DFT results

Crystal; Symmetry; Functional; Remark; Result
Li6HfZr2N6; P-31m; r2SCAN; -; incompressibility 144 GPa
Na6Mo10O33; P-1; r2SCAN0; -; "calculated smallest direct gap 5.71 eV; density ρ 4.07 g/cm³; decomposition energy (negative if stable) 15 meV per atom"
Fe3AlSi2; P-3m1; r2SCAN; -; "elastic shear modulus 158 GPa; Young's modulus (Y) 391 GPa"
(131)-oriented Zr3ON surface; C2/m; r2SCAN; -; r2SCAN E_ads(H2, molecular) -0.42 eV
Na2PdF4; P21/c; HSE06; -; "calculated smallest direct gap 3.67 eV; calculated fundamental gap including spin–orbit effects 3.61 eV"
Ba3Ag4As4; Immm; r2SCAN; -; "density ρ 6.93 g/cm³; decomposition energy (negative if stable) 41 meV per atom; atomisation energy per atom 3.39 eV/atom; total DOS at the Fermi energy 0.11 per eV per atom"
Ba4AgAuO6; Cmcm; r2SCAN; -; ΔH_f -2.09 eV/atom
(110)-oriented In2Ti2O7 surface; Fd-3m; r2SCAN; perhaps lowered by a distortion; surface energy γ 1.04 J m-2
(112)-oriented Pd12SnBi3 surface; P4/mmm; r2SCAN; -; surface energy γ 1.06 J m-2
P2Te3; R-3m; HSE06; -; calculated smallest direct gap 0.36 eV
(001)-oriented KPdSn3 surface; I4mm; r2SCAN; on the first side of (001), C next to Pd, O to K, Pd and Sn; r2SCAN energy of CO2 fragments coadsorbed on neighboring sites 0.32 eV
(112)-oriented ZrCuGe surface; Pnma; r2SCAN; -; surface energy γ 1.74 J m-2